First-principles data

| formula | case | functional | remark | adiabatic IE [eV] |
|---|---|---|---|---|
| gaseous SeMe(NiPr2) | name: (diisopropylamido)(methyl)selenium | PBE0-D3(BJ)//ωB97X-D3(BJ) | not checked against measurements; the ion is at best metastable | 6.85 |